Computed values

[r2SCAN] Ru (P63/mmc), substrate-free layer, 1.17 nm thick, parallel to the (10-10) plane, 10-atomic-layer film at 300 K, current flow parallel to [1-210], two Ru-terminated surfaces with a first interlayer distance of 0.78 Å as cleaved, 8.7 N adatoms per nm² in an ordered array on the upper one (remark: not checked against measurements; magnetic here, unlike the bulk, perhaps spuriously; functionals differ widely on its moments): ballistic conductance per width = 17.8 G₀/nm, ballistic conductance per cross-sectional area = 1.17 ×10¹⁵ S/m², ratio to the bulk's ballistic conductance per area = 0.805, ratio to the bulk's conductivity (at the same constant relaxation time) = 0.585, share of the ballistic conductance in the majority spin channel = 51 %, ratio to the clean film's ballistic conductance (along the same crystal direction) = 0.854
[RPBE on rescaled r²SCAN geometries] AlRu (Pm-3m), substrate-free layer, 1.9 nm thick, parallel to the (110) plane, thickness: 9 atomic layers, top-side adsorbate: ordered F at 7.9 atoms/nm², temperature: 300 K, transport direction: [1-10] (remark: not checked against measurements): ballistic conductance per width (Fermi level shifted by -0.2 eV) = 22.3 G₀/nm, ballistic conductance per width (Fermi level shifted by -0.1 eV) = 20.9 G₀/nm, ballistic conductance per width (Fermi level shifted by +0.1 eV) = 17.8 G₀/nm, ballistic conductance per width (Fermi level shifted by +0.2 eV) = 15.3 G₀/nm
[r2SCAN] Ir (Fm-3m), substrate-free layer, 3.11 nm thick, parallel to the (111) plane, thickness: 14 atomic layers, top-side adsorbate: ordered O at 7.8 atoms/nm², temperature: 300 K, transport direction: [1-21] (remark: not checked against measurements): ballistic conductance per width = 59.4 G₀/nm, ballistic conductance per cross-sectional area = 1.48 ×10¹⁵ S/m², ratio to the bulk's ballistic conductance per area = 0.743, ratio to the bulk's conductivity (at the same constant relaxation time) = 0.577, ratio to the clean film's ballistic conductance (along the same crystal direction) = 0.873
[PBEsol + non-self-consistent spin-orbit coupling on rescaled r²SCAN geometries] Os (P63/mmc), free-standing 1.1 nm thick (11-20) film, 8 atomic layers, 300 K, current along [1-100] (remark: not checked against measurements; the relaxation wasn't fully converged; functionals differ widely on its moments): ballistic conductance per width (Fermi level shifted by -0.2 eV) = 7.59 G₀/nm, ballistic conductance per width (Fermi level shifted by -0.1 eV) = 7.01 G₀/nm, ballistic conductance per width (Fermi level shifted by +0.1 eV) = 7.58 G₀/nm, ballistic conductance per width (Fermi level shifted by +0.2 eV) = 7.03 G₀/nm
[PBEsol on rescaled r²SCAN geometries] Mo (Im-3m), substrate-free layer, 0.18 nm thick, parallel to the (111) plane, 2-atomic-layer film with current flowing along [1-21] at 300 K (remark: not checked against measurements): ballistic conductance per width (Fermi level shifted by -0.2 eV) = 0.0001 G₀/nm, ballistic conductance per width (Fermi level shifted by -0.1 eV) = 0.000 G₀/nm, ballistic conductance per width (Fermi level shifted by +0.1 eV) = 0.000 G₀/nm, ballistic conductance per width (Fermi level shifted by +0.2 eV) = 0.0001 G₀/nm
[r²SCAN on rescaled PBEsol geometries] CoAl (Pm-3m), free-standing 0.41 nm thick (111) film, 5 atomic layers, both faces Al-terminated, 300 K, current along [1-21] (remark: not checked against measurements): ballistic conductance per width (Fermi level shifted by -0.2 eV) = 5.50 G₀/nm, ballistic conductance per width (Fermi level shifted by -0.1 eV) = 5.79 G₀/nm, ballistic conductance per width (Fermi level shifted by +0.1 eV) = 3.23 G₀/nm, ballistic conductance per width (Fermi level shifted by +0.2 eV) = 3.54 G₀/nm
[RPBE on rescaled PBEsol geometries] Co (Fm-3m), substrate-free layer, 1.8 nm thick, parallel to the (111) plane, 9-atomic-layer film with current flowing along [1-21] at 300 K (remark: not checked against measurements; a lower magnetic state may have been missed): ballistic conductance per width = 28.5 G₀/nm, ballistic conductance per cross-sectional area = 1.20 ×10¹⁵ S/m², ratio to the bulk's ballistic conductance per area = 0.750, ratio to the bulk's conductivity (at the same constant relaxation time) = 0.795, share of the ballistic conductance in the majority spin channel = 40 %
[RPBE on rescaled r²SCAN geometries] NbAs (I41md), substrate-free layer, 2.36 nm thick, parallel to the (001) plane, 16-atomic-layer slab, asymmetrically terminated with niobium on top, at 300 K, conduction along the high-conductance in-plane <100> axis (remark: not checked against measurements): ballistic conductance per width = 6.81 G₀/nm, ballistic conductance per cross-sectional area = 0.222 ×10¹⁵ S/m², ratio to the bulk's ballistic conductance per area = 4.15, ratio to the bulk's conductivity (at the same constant relaxation time) = 3.01, share of the ballistic conductance in the majority spin channel = 51 %
[PBEsol + non-self-consistent spin-orbit coupling on rescaled r²SCAN geometries] TaN (P-6m2), free-standing 2.16 nm thick (0001) film, 15 atomic layers, both faces Ta-terminated, 300 K, current along [11-20] (remark: not checked against measurements; functionals differ widely on its moments): ballistic conductance per width = 8.45 G₀/nm, ballistic conductance per cross-sectional area = 0.304 ×10¹⁵ S/m², ratio to the bulk's ballistic conductance per area = 16.0, ratio to the bulk's conductivity (at the same constant relaxation time) = 15.3
[RPBE on rescaled r²SCAN geometries] W (Im-3m), substrate-free layer, 1.12 nm thick, parallel to the (110) plane, 5-atomic-layer film with current flowing along [001] at 300 K (remark: not checked against measurements): ballistic conductance per width = 17.5 G₀/nm, ballistic conductance per cross-sectional area = 1.20 ×10¹⁵ S/m², ratio to the bulk's ballistic conductance per area = 1.33, ratio to the bulk's conductivity (at the same constant relaxation time) = 1.07
[PBEsol + non-self-consistent spin-orbit coupling on rescaled r²SCAN geometries] MoP (P-6m2), substrate-free layer, 0.84 nm thick, parallel to the (10-10) plane, asymmetric slab of 6 atomic layers, P-terminated top surface, T = 300 K, transport along [1-210] (remark: not checked against measurements): ballistic conductance per width (Fermi level shifted by -0.2 eV) = 7.16 G₀/nm, ballistic conductance per width (Fermi level shifted by -0.1 eV) = 7.56 G₀/nm, ballistic conductance per width (Fermi level shifted by +0.1 eV) = 8.19 G₀/nm, ballistic conductance per width (Fermi level shifted by +0.2 eV) = 7.06 G₀/nm
[PBEsol on rescaled r²SCAN geometries] ScAl3 (Pm-3m), substrate-free layer, 3.07 nm thick, parallel to the (111) plane, 13-atomic-layer film with current flowing along [1-21] at 300 K (remark: not checked against measurements): ballistic conductance per width = 14.6 G₀/nm, ballistic conductance per cross-sectional area = 0.369 ×10¹⁵ S/m², ratio to the bulk's ballistic conductance per area = 0.652, ratio to the bulk's conductivity (at the same constant relaxation time) = 0.459